We ran transition-state theory on r2SCAN+rVV10 on the reaction Mo(PhEt)2 → Mo(PhEt)* + PhEt* (Mo(PhEt)2 = bis(ethylbenzene)molybdenum) on Cu (111), bare (at a gas pressure of 10 Pa, in a 1.48 nm² simulation cell) (remark: this method missed its lab check on sticking probabilities; crowded by its periodic images; the adsorbed molecule is an ion; the path was followed in a higher electronic state; the saddle covers only part of the step) and found that its Arrhenius activation energy of the reaction from the adsorbed state (250 °C) is 1.37 eV, its log10 of the prefactor of the reaction from the adsorbed state in s⁻¹ (250 °C) is 12.8 and its log10 of the rate constant of the reaction from the adsorbed state in s⁻¹ (250 °C) is -0.5. We ran transition-state theory on optB88-vdW//r2SCAN+rVV10 on the reaction [C6H13S]* + Mo(CO)6 → [C6H13S]Mo(CO)5* + CO at a full inhibitor layer of hexanethiol (bound by HexSH → C6H13S* + ½ H2; 5.6 per nm²), less one molecule per cell, on pristine (100) surface of TiN (at a gas pressure of 10 Pa, in a 1.78 nm² simulation cell) (remark: not checked against measurements; a higher saddle may lie on the way; from a constrained structure, not a true saddle; other bonds change too; with estimated vibrations) and found that its log10 of the reverse rate constant in s⁻¹ (250 °C) is 9.0. When the reaction N-H* + MoOCl4 → N-MoOCl3* + HCl on α-cristobalite SiO2(101) surface with 4.9 NH2 groups per nm² (lateral cell area: 1.63 nm²) is calculated with r2SCAN+rVV10 (remark: not checked against measurements; the adsorbed by-product has given its proton to another atom; the slab has a lower form; the surface is metastable, as it has a lower form), the reaction energy (from the separated reactants to the adsorbed products) is -1.34 eV and the desorption energy of the gaseous product is 0.98 eV. When the reaction O-H* + InCp → O-In* + CpH (InCp = (cyclopentadienyl)indium) on amorphous HfO2 with 6.7 OH per nm² (1.19 nm² cell) is calculated with ωB97M-V//r2SCAN+rVV10 (remark: not checked against measurements; one patch of a glass that a learned potential made), the reaction energy (from the separated reactants to the adsorbed products) is -0.68 eV, the reaction energy (from the separated reactants to the separated products) is -0.21 eV and the desorption energy of the gaseous product is 0.47 eV. When the reaction Hf(NMe2)4 → C8H23HfN4* + H* (by C-H scission; Hf(NMe2)4 = tetrakis(dimethylamido)hafnium) at a full inhibitor layer of phenol (bound by phenol → C6H5O* + ½ H2; 2.7 per nm²) on W (110), bare (lateral cell area: 1.48 nm²) is calculated with optB88-vdW//r2SCAN+rVV10 (remark: not checked against measurements), the transition-state energy (relative to the separated reactants) is -0.31 eV, the activation barrier (from the adsorbed state) is 0.87 eV and the shift of the transition-state energy by the inhibitor (inhibited less uninhibited surface, each at its best site) is 2.61 eV. When the reaction [C2H5S2]* + Ru(tmm)(CO)3 → [C2H5S2]Ru(tmm)(CO)2* + CO (Ru(tmm)(CO)3 = tricarbonyl(trimethylenemethane)ruthenium) at a full inhibitor layer of 1,2-ethanedithiol (bound by ethanedithiol → C2H5S2* + ½ H2; 3.2 per nm²) on Ru (0001), bare (lateral cell area: 1.57 nm²) is calculated with rev-vdW-DF2//r2SCAN+rVV10 (remark: not checked against measurements), the reaction energy (from the separated reactants to the separated products) is 0.82 eV. We ran r2SCAN+rVV10 on the reaction MoO2Br* + H2 → (MoO2Br·H2)* (with its H-H bond parted) on O-MoO2Br*-bearing amorphous MoO3 surface (4.1 OH per nm², representing native MoOx) formed by O-H* + MoO2Br2 → O-MoO2Br* + HBr (lateral cell area: 1.46 nm²) (remark: a structure isn't fully relaxed; one patch of a glass that a learned potential made; the precursor's own reaction is doubtful) and found that its H-O distance at the transition state (a bond that the reaction forms, shorter of two) is 1.28 Å, its H-O distance at the transition state (a bond that the reaction forms, longer of two) is 1.33 Å, its H-H distance at the transition state (a bond that the reaction breaks) is 1.03 Å and its lower bound on the transition state's imaginary frequency is 1831 cm-1. We ran optB88-vdW//r2SCAN+rVV10 on the reaction C2H5O* + H2O → EtOH + OH* at a full inhibitor layer of ethanol (bound by EtOH + OH* → C2H5O* + H2O; 3.4 per nm²) on native oxide of tungsten, modeled as amorphous WO3 with 4.1 OH per nm² (lateral cell area: 1.46 nm²) (remark: r2SCAN+rVV10 missed its lab check on layers' densities and losses; one patch of a glass that a learned potential made) and found that its reaction energy (from the separated reactants to the adsorbed products) is 0.25 eV, its reaction energy (from the separated reactants to the separated products) is 0.44 eV, its reaction energy (from the separated reactants to the separated products, with the surface annealed) is 0.22 eV and its desorption energy of the gaseous product is 0.19 eV.